First-principles data

La5Al5Sn in P-6m2 by DFT-r2SCAN => real part of the dielectric constant at a wavelength of 633 nm 0.78, imaginary part of the relative permittivity at 633 nm 25
CaAu<sub>6</sub>Zn<sub>3</sub> in #1 by DFT-r2SCAN => real part of the dielectric constant at a wavelength of 633 nm -15, imaginary part of the relative permittivity at 633 nm 10